## Co2Ag3Al2 (space group C2/m, no. 12), (001) biaxial strain, ε = -1.6%
EAM (force field) results
volume: 15.1 A^3/atom